Calculated properties

Calculations on NiCr2ZrO6 [P-1] with r2SCAN+U yield a ΔH_f of -2.54 eV per atom.
Calculations on Mg2(SO4)S [P-1] with r2SCAN+rVV10 yield a ΔH_f of -2.02 eV per atom.
Calculations on Ca2CuZn2N3 [C2/m] (treated as non-magnetic) with r2SCAN yield a ΔH_f of -0.49 eV per atom.
Calculations on CaPb2 [R-3m] with r2SCAN+rVV10 yield a ΔH_f of -0.42 eV per atom.
With r2SCAN+U, we obtain for AuV3O6 [P21] a ΔH_f of -2.10 eV per atom.
With r2SCAN, we obtain for ordered Sr0.4Ca0.6O [C2/m] a ΔH_f of -3.10 eV per atom.
Calculations on ordered Bi2Te0.5S2.5 [Pmn2_1] with r2SCAN+rVV10 yield a ΔH_f of -0.40 eV per atom.
With r2SCAN+rVV10, we obtain for MnNi2Bi [Fm-3m] a ΔH_f of 0.07 eV per atom.
With r2SCAN, we obtain for CaMoFe [Pmmn] a ΔH_f of 0.10 eV per atom.
Calculations on Li2MgO2 [I41/acd] (no spin) with r2SCAN+U yield a ΔH_f of -2.32 eV per atom.
With r2SCAN, we obtain for Mg3O2 [P4/nmm] a ΔH_f of -2.35 eV per atom.
With r2SCAN, we obtain for RaRhCuH6 [P-6m2] a ΔH_f of -0.29 eV per atom.
Calculations on InHfSbS5 [Pnma] with r2SCAN yield a ΔH_f of -0.98 eV per atom.
With r2SCAN, we obtain for SrLa5Ni2N6 [P4mm] a ΔH_f of -1.22 eV per atom.
Calculations on Sc2MgGeP4 [Pm] with r2SCAN+rVV10 yield a ΔH_f of -0.99 eV per atom.
Calculations on Nb6Mn6ZnGaSi4 [P-62m] with r2SCAN yield a ΔH_f of -0.45 eV per atom.
Calculations on CuHfVO5 [P2_1/c] with r2SCAN yield a ΔH_f of -2.55 eV per atom.
With r2SCAN, we obtain for Ba2CaY2C3 [C2/m] a ΔH_f of 0.22 eV per atom.
With r2SCAN, we obtain for MgNiAl5 [P4/mmm] a ΔH_f of -0.20 eV per atom.
With PBEsol, we obtain for Mg2V3Mo6N12 [P-31m] a ΔH_f of -0.84 eV per atom.
With r2SCAN, we obtain for NaCrTe2 [P6_3mc] a ΔH_f of -0.76 eV per atom.
With r2SCAN+rVV10, we obtain for Na4MgWO6 [C2/c] a ΔH_f of -2.33 eV per atom.
Calculations on CaSiAs2S6 [C2] with r2SCAN+rVV10 yield a ΔH_f of -0.80 eV per atom.
Calculations on ScGa5As [P21/c] with r2SCAN yield a ΔH_f of -0.39 eV per atom.